Calculated properties

| Formula | System | Functional | Remark | net Bader charge on the molecule [e] | Intramolecular bond distance [Å] | max. glass-atom displacement [Å] | ΔE_strain of the amorphous host [eV] |
|---|---|---|---|---|---|---|---|
| SiO₂ in a low-density amorphous state | one HCl molecule, at the TS, bottleneck of one cell, ring = 8 Si + 8 O, d(bottleneck center–nearest atom) = 2.79 Å in the unperturbed host, guest–host d_min = 1.77 Å for H···O | r2SCAN+rVV10 | the glass is a bond-switching model; the top is approximate, as no saddle converged | -0.02 | 1.293 | 0.21 | 0.10 |